{"formula": "melilite-type MnSr₂Ge₂OS₆", "case": "P_O, substituted fraction x = 1/4", "xc": "r2SCAN+rVV10", "remark": "not the ground state; doubtful: the run may have ended in a false, metastable or unconverged electronic or spin state", "substitution energy [eV]": 5.4}
{"formula": "Ga₅In₃Se₄S₄", "sg": "P1, no. 1", "case": "P_S (site 2 of 4), substituted fraction x = 1/8", "xc": "r2SCAN+D3(BJ)", "substitution energy [eV]": 1.9}